r²SCAN predicts that Ge2 Hf1 (space group P6₂22) has a lightness (L*) of 82, a CIELAB a* (+ red, − green) of 2, a b* value of -1 and a colour coordinate C* (CIELAB) of 2. r²SCAN gives SrAu9Zn2 (space group I41/amd) a lightness (L*) of 91, a CIELAB a* (+ red, − green) of -4, a b* value of 21 and a colour coordinate C* (CIELAB) of 22. r²SCAN predicts that Cu1 Ge3 La2 Ni4 (space group P4̄m2) has a lightness (L*) of 77, a CIELAB a* (+ red, − green) of 2, a b* value of 11 and a colour coordinate C* (CIELAB) of 11. r²SCAN predicts that Sc4GeSeS2 (space group P2/m) has a lightness (L*) of 67, a CIELAB a* (+ red, − green) of -4, a b* value of 5 and a colour coordinate C* (CIELAB) of 6.